Computed values

crystal	symmetry	theory	C33 [GPa]	C44 [GPa]	Poisson's ratio (Hill)	polycrystalline longitudinal sound velocity [km/s]	vt (polycrystal) [km/s]	θD^el [K]
Br2HTl	I4/mcm	WC	20.47	6.95	0.331	2.312	1.163	129.6